DFT results

CuInP2S6-type monolayer of CuInP2Se6 at the transition state of uniform reversal with its dipole like the polar form's, the polar form is taken with its dipole pointing up, in an applied vertical field D/ε0, positive upward, atoms held fixed
functional: PBEsol
remark: not checked against measurements
energy relative to its polar form at -2 V/nm: 53.32 meV per 10-atom cell
energy relative to its polar form at -1 V/nm: 57.99 meV per 10-atom cell
energy relative to its polar form at -0.4 V/nm: 60.86 meV per 10-atom cell
energy relative to its polar form at 0 V/nm: 62.80 meV per 10-atom cell
energy relative to its polar form at 0.4 V/nm: 64.76 meV per 10-atom cell
energy relative to its polar form at 1 V/nm: 67.75 meV per 10-atom cell